ScVO4 (C2/c), Ge substituting for V, 1 in 4 by PBEsol → substitution energy 4.27 eV
CrMo₂CN₂ (P-6m2), substitutional selenium impurity at the nitrogen site, 1 in 8 by r²SCAN+rVV10 (remark: doubtful: the cells may be in different spin or electronic states, so their differences needn't come from the stated change) → substitution energy 2.23 eV
6R-TaS₂ (R3m), substitutional titanium impurity at the tantalum site (site 1 of 2), 1 in 8 by r²SCAN+D3(BJ) → substitution energy -1.10 eV
2H-BaNiO3 (P63/mmc), V substituting for Ni, 1 in 6 by PBEsol → substitution energy -4.99 eV
SnGeO₄ (Cmmm), substitutional gallium impurity at the germanium site, 1 in 8 by PBEsol → substitution energy 1.17 eV
In₂BNP₂ (P3m1), substitutional silicon impurity at the boron site, 1 in 4 by PBEsol → substitution energy -0.46 eV
Rh₄CuZnGa₂ (P4/mmm), substitutional platinum impurity at the copper site, 1 in 4 by r²SCAN → substitution energy 0.67 eV
Pd₂GeO₆, substitutional nitrogen impurity at the oxygen site (next to 2 Ge and 1 Pd) in a sheet, 1 in 30 by PBEsol → substitution energy 3.90 eV